Calculated properties

When the ligand transfer F* + GeCl4 → Cl* + GeFCl3, which hands Cl to a top Si atom (originally bonded to 3 O and 1 F) on crystalline SiO₂ in the α-cristobalite form, (101) face, with 4.9 F atoms/nm² (1.63 nm² cell) is calculated with transition-state theory on ωB97M-V//r2SCAN+rVV10 (remark: r2SCAN+rVV10 missed its lab check on barriers), the log10(rate/s⁻¹) per free site, from the gas at 1 Torr and 150 °C is -20.5, the log10(rate/s⁻¹) per free site, from the gas at 1 Torr and 250 °C is -16.5, the log10(rate/s⁻¹) per free site, from the gas at 1 Torr and 350 °C is -13.7, the log10 k_ads→TS (s⁻¹) at 150 °C, adsorbed state as reactant is -13.6, the log10 k_ads→TS (s⁻¹) at 250 °C, adsorbed state as reactant is -8.8 and the log10 k_ads→TS (s⁻¹) at 350 °C, adsorbed state as reactant is -5.5. We ran HSE06-D3(BJ)//r2SCAN+rVV10 on the reaction NH2* + H2O2 → OOH* + NH3 (surface group's replacement) on amorphous Si2N2O with 1.7 NH2, 3.4 OH and 3.4 NH per nm² (1.18 nm² cell) (remark: not checked against measurements; its edge-sharing tetrahedra may be unusually reactive; one patch of a glass that a learned potential made) and found that its reaction energy ΔE, separated reactants → separated products is -0.38 eV, its E(adsorbed products) − E(separated reactants), before desorption is -0.80 eV and its E_des of the gaseous product is 0.42 eV. When SiH₂CH₃* dissociation to SiHCH₃* + H* on Si-terminated RhSi(011), a MnP-type structure indexed with b < a < c is calculated with harmonic transition-state theory on rev-vdW-DF2 (remark: this method missed its lab check on barriers), the log10 of the forward rate constant in s⁻¹ at 200 °C is 11.3, the log10 of the forward rate constant in s⁻¹ at 300 °C is 11.6, the log10 of the forward rate constant in s⁻¹ at 400 °C is 11.8 and the log10 of the reverse rate coefficient in s⁻¹ per surface site at 300 °C, for unit coverages of the reacting species is 10.5. When a complex of an O-on-N substitution and a Ga vacancy in hexagonal GaN (charge +1, spin 3/2, about Cs symmetry, nucleus: N with 3 Ga at 1.93 to 1.94 Å, with the most spin, mean of 3 alike) is calculated with hybrid DFT (HSE06) (remark: a state with opposed spins is lower; the ground state is unsure), the smallest-magnitude principal value of the ¹⁴N hyperfine tensor is -1.82 MHz, the intermediate-magnitude principal value of the ¹⁴N hyperfine tensor is -1.88 MHz, the ¹⁴N HFC tensor principal value of greatest magnitude is 37.4 MHz and the core-polarization contribution to the ¹⁴N isotropic hyperfine coupling constant is -13.3 MHz. When one H2 molecule in amorphous hydrogenated silicon carbide (a-SiC:H) containing 42 at.% hydrogen (Si₄₀C₄₄H₆₀ model) (at one cell's lowest site, centred 2.15 Å from the nearest atom of the undisturbed glass, closest contact H to H 2.08 Å) is calculated with PBE0-D3(BJ) on r2SCAN+rVV10 geometries (remark: not checked against measurements; the glass is a bond-switching model), the gas insertion energy E_ins (w.r.t. the free gas, negative for binding) is -0.06 eV. We ran harmonic transition-state theory on r2SCAN+rVV10//rev-vdW-DF2 on the reaction cyclo[CH2CH2CH2CHCHCH]* → chd* + H* on Mo(321) (chd: 1,3-cyclohexadiene) (remark: the same calculation in rev-vdW-DF2 missed its lab check on barriers) and found that its log10 of the forward rate constant in s⁻¹ at 200 °C is 10.0, its log10 of the forward rate constant in s⁻¹ at 300 °C is 10.6, its log10 of the forward rate constant in s⁻¹ at 400 °C is 11.0 and its log10 of the reverse rate coefficient in s⁻¹ per surface site at 300 °C, for unit coverages of the reacting species is 4.0. When substitutional In on the Si site 3.1 Å below the Ni-terminated δ-Ni₂Si(100) surface (axes b < a < c) is calculated with BEEF-vdW on rescaled rev-vdW-DF2 geometries (remark: the same calculation in rev-vdW-DF2 missed its lab check on pure metals), the E_seg (vs. equivalent site 3.5 Å deep, negative when this site is preferred) is 0.05 eV. When Ti_Al at the 180° domain wall parallel to (10-10) in hexagonal wurtzite AlN (the zigzag inversion boundary IDB*, charge +1, one defect per 93 Å² of wall, wall moving held flat) is calculated with PBEsol on r2SCAN+rVV10 geometries (remark: not checked against measurements), the activation energy for motion of an equal area of pristine domain wall is 2.868 eV. We ran transition-state theory on rev-vdW-DF2//r2SCAN+rVV10 on the reaction HfCl4 → HfCl3* + Cl* at a full inhibitor layer of ethanethiol (bound by EtSH → C2H5S* + ½ H2; 6.1 per nm²), less one molecule per cell, on bare W(110) (1.48 nm² cell, gas at 10 Pa) (remark: not checked against measurements; from a constrained structure, not a true saddle; the top may be a constrained point on the way into the layer; with estimated vibrations) and found that its activation energy of the reaction from the adsorbed state, from the local Arrhenius slope at 250 °C is 0.34 eV, its base-10 logarithm of the unimolecular rate constant from the adsorbed state in s⁻¹ at 250 °C is 8.9, its log10 of the backward rate constant (s⁻¹) at 250 °C is 1.9 and its log10(r_fwd / s⁻¹) per site at 250 °C, reverse reaction neglected is -1.3. We ran ωB97X-D3(BJ) on gaseous InCl3(OH2) (name: aquatrichloroindium) and found that its largest Cl–In–O bond angle is 105 degrees. When Al adatom on a free-standing 1H-TaS₂ monolayer containing a single top-layer S vacancy (where it lands from below) is calculated with rev-vdW-DF2, the net Bader charge of Al is 1.08 e, the μ_Al (Hirshfeld) is 0.00 Bohr magnetons, the total spin magnetic moment is 0 Bohr magnetons, the r_min(Al–S) is 2.51 Å and the r_min(Al–Ta) is 3.20 Å. When gaseous BrO2⁻ (singlet, anion of: bromine dioxide) is calculated with ωB97X-D3(BJ), the central atom–ligand distance d(Br–O) is 1.704 Å and the O-Br-O bond angle is 111 degrees.